Simulation summary

Q: What does PBE+D3(BJ) give for a 2D slab of ZrSSe in P3m1, #156 (5 ML)?
A: The hole mass (harmonic mean over directions) is 0.220 m_e.

Q: What does r2SCAN+rVV10 give for Cu4OSe in P-43m, #215?
A: The hole mass (harmonic mean over directions) is 0.487 m_e.

Q: What does PBE+D3(BJ) give for a 2D slab of ordered W0.5Mo0.5Se2 in Pmma, #51 (2 ML)?
A: The hole mass (harmonic mean over directions) is 1.257 m_e.

Task: estimate the r2SCAN result for ordered Sn0.0625Ge0.0625Si0.875 in Cm, #8.
Answer: hole mass (harmonic mean over directions) 0.224 m_e and energy of mixing from GeSi7 and SnSi7 in the C2/m structure 3.077 meV/atom

Q: What does LDA give for a 2D slab of Sn3Ge5S4Se4 in Pm, #6 (1L)?
A: The hole mass (harmonic mean over directions) is 0.481 m_e.

Task: estimate the PBE result for BaSrZrTiO6 in Pmmm, #47.
Answer: hole mass (harmonic mean over directions) 1.279 m_e

Task: estimate the PBEsol+D3 result for GaAl3PSb3 in Pm.
Answer: hole mass (harmonic mean over directions) 0.196 m_e

Q: What does r2SCAN give for MgH2WO5 in P-1, #2 (remark: doubtful)?
A: The hole mass (harmonic mean over directions) is 5.896 m_e.

Task: estimate the LDA result for a 2D slab of 3R-MoSe2 (2 ML).
Answer: hole mass (harmonic mean over directions) 1.268 m_e

Q: What does LDA give for GeSb2SeTe3 in R3m, #160 (remark: doubtful: the gap is so narrow that the bands may be inverted)?
A: The hole mass (harmonic mean over directions) is 0.075 m_e.

Q: What does AM05 give for LuBiV2O8 in I-4, #82?
A: The hole mass (harmonic mean over directions) is 1.451 m_e.

Q: What does LDA give for CdMgMoWO8 in P2, #3 (remark: doubtful)?
A: The hole mass (harmonic mean over directions) is 1.582 m_e.

Task: estimate the PBE+D3(BJ) result for Sn5S9Se in Cm (remark: doubtful).
Answer: hole mass (harmonic mean over directions) 0.563 m_e

Task: estimate the PBE result for Ag2In2SeS3 in C2, #5 (remark: doubtful: the gap is so narrow that the bands may be inverted).
Answer: hole mass (harmonic mean over directions) 0.138 m_e

Q: What does LDA give for ordered AlP0.25As0.75 in Cm, #8?
A: The hole mass (harmonic mean over directions) is 0.244 m_e.

Q: What does r2SCAN give for CsRbPtI6 in F-43m, #216 (remark: doubtful)?
A: The hole mass (harmonic mean over directions) is 0.879 m_e.

Task: estimate the LDA result for WMoSeTe3 in Pm, #6.
Answer: hole mass (harmonic mean over directions) 1.506 m_e

Q: What does vdW-DF-cx give for a 2D slab of ordered WSe1.5Te0.5 in C2/m, #12 (2 ML)?
A: The hole mass (harmonic mean over directions) is 1.044 m_e.

Q: What does PBEsol give for SnGe2SeTe2 in P3m1, #156?
A: The hole mass (harmonic mean over directions) is 0.109 m_e, the shear modulus (Hill average) is 30.78 GPa, the Young's modulus (Hill average) is 75.13 GPa, the elastic constant C11 is 99.72 GPa and the elastic constant C12 is 21.76 GPa.

Task: estimate the optB88-vdW result for Bi2ScSbS3Te3 in Cm, #8.
Answer: hole mass (harmonic mean over directions) 0.259 m_e, shear modulus (Hill average) 19.33 GPa, Young's modulus (Hill average) 48.03 GPa, highest zone-centre vibration of the computed cell 239.2 cm⁻¹ and energy of mixing from Bi2Sb2S3Te3 and Bi2Sc2S3Te3 in the Cm structure -12.68 meV/atom

Task: estimate the PBE+D3(BJ) result for a sheet of BiSbSeTe2.
Answer: hole mass (harmonic mean over directions) 0.568 m_e

Task: estimate the PBE result for Ge2NPO in Cc, #9 (remark: doubtful).
Answer: hole mass (harmonic mean over directions) 1.496 m_e

Q: What does PBE give for SnPb5O8 in P42212, #94 (remark: doubtful)?
A: The hole mass (harmonic mean over directions) is 1.089 m_e.

Task: estimate the r2SCAN result for In2Ga2AlP5 in Cm.
Answer: hole mass (harmonic mean over directions) 0.249 m_e

Q: What does BLYP give for Mg2Ge2C2SeS in Fmm2, #42 (remark: doubtful)?
A: The hole mass (harmonic mean over directions) is 0.871 m_e.

Task: estimate the LDA result for InAl2P2As in P3m1, #156.
Answer: hole mass (harmonic mean over directions) 0.237 m_e

Task: estimate the LDA result for a sheet of alpha-PtO2 in P-3m1 (1 layer) (remark: doubtful).
Answer: hole mass (harmonic mean over directions) 2.773 m_e

Q: What does PBE give for Mg2SnSiN4 in Pc, #7?
A: The hole mass (harmonic mean over directions) is 1.868 m_e.

Q: What does LDA give for a sheet of 2H-MoTe2 in P63/mmc (3 layers)?
A: The hole mass (harmonic mean over directions) is 2.158 m_e.

Task: estimate the LDA result for Cd3F2Br4 in I4/mmm (remark: doubtful).
Answer: hole mass (harmonic mean over directions) 1.257 m_e

Q: What does PW91 give for B2Al2AsPSb2 in R3m, #160?
A: The hole mass (harmonic mean over directions) is 0.247 m_e.

Task: estimate the r2SCAN+D3(BJ) result for In3GaSe3S in Pm, #6.
Answer: hole mass (harmonic mean over directions) 0.277 m_e